Compound, Symmetry, Case, Method, Result
InTeS(0 1 0) surface, No. 14, "terminated by a half-occupied layer of S, with InTe beneath, from the bulk band edges", HSE, electron affinity 4.68 eV
Sr2CaWO6, No. 14, "V_Ca defect, in the growth that favours it most", r²SCAN with HSE06 band edges, formation energy with Fermi level in mid gap 1.34 eV